DFT results

At the r2SCAN level, orthorhombic BaTi₄O₉ (Pmmn) shows a formation enthalpy of -3.4 eV/atom. According to r²SCANh, monoclinic La₄Ti₅Si₄O₂₂ (C2/m) has a formation enthalpy of -3.4 eV/atom. At the r²SCAN+rVV10 level, orthorhombic Dy₂Se₂S (Immm) shows a formation enthalpy of -2.2 eV/atom. According to r2SCAN, Zr3AlN (Cmcm) has a formation enthalpy of -1.1 eV/atom. According to r²SCAN+rVV10, KAg2TaSe4 (Ama2) has a formation enthalpy of -0.7 eV/atom. According to r²SCAN+rVV10, orthorhombic Pd₆Se (Pnma) has a formation enthalpy of 0.0 eV/atom. According to r2SCAN, hexagonal CaHg₃ (P6₃/mmc) has a formation enthalpy of -0.4 eV/atom. As measured, it has a formation enthalpy of -180 kJ/mol (298 K, Knudsen effusion mass spectrometry). At the r²SCAN+rVV10 level, Mg5Te4S (I-4m2) shows a formation enthalpy of -1.1 eV/atom. According to optB86b-vdW, rhombohedral Bi₂SnSe₄ (R3̄m) has a formation enthalpy of -0.4 eV/atom. According to r2SCAN, Ti4VSi3 (I4/mcm) has a formation enthalpy of -0.8 eV/atom. At the r²SCAN+rVV10 level, trigonal Rb₃NaW₂O₈ (P3̄m1) shows a formation enthalpy of -2.4 eV/atom. At the r²SCAN+rVV10 level, Sr3Rh2Sb2 (Pbcm) shows a formation enthalpy of -0.9 eV/atom.